[r2SCAN+rVV10] pristine Si(001)(2×1), band of the wag of PH2 bonded to Si (one mode per cell) at the reacting site after the step PH3(g) → PH2* + H* (at the two atoms of one dimer (bare Si and bare Ge)), 2.4 nm² surface cell (remark: not checked against measurements; this method's intensities are noisy on Si and Ge, and weak ones by twofold or more; the product may have lower forms): infrared intensity (per cell, field normal to the surface) = 1.5 km/mol
[rev-vdW-DF2] (101)-oriented alpha-cristobalite SiO2 with 4.9 Q3 Si-OH surface sites per nm², band of the bend of OH bonded to Si (the 2nd highest in wavenumber of 3 such; one mode per cell) at the reacting site after the step O-H* + HfCp(NMe2)3 → O-Hf(C5H5)(NMe2)2* + HNMe2, 1.6 nm² surface cell (remark: not checked against measurements; the product may have lower forms): infrared intensity (per cell, field normal to the surface) = 2.3 km/mol